{"compound": "Co substituting for Al at the Σ5 (210)[001] symmetric tilt grain boundary in CsCl-type RuAl", "system": "one solute atom per 1.19 nm²", "method": "DFT (PBEsol)", "remark": "not checked against measurements", "E_seg,min (from a substitutional site in bulk RuAl, negative if bound) [eV]": -0.30}